Q: What does RS-DDH give for YSc2In3N6 (space group #164)?
A: The calculated band gap is 1.56 eV.

Q: What does Stillinger-Weber (force field) give for Hg2SeTe (space group #160) (+4.5% biaxial strain parallel to (11-20))?
A: The strain energy is 25.02 meV per atom and the mean in-plane stress σ∥ (positive = tensile) is 2.712 GPa.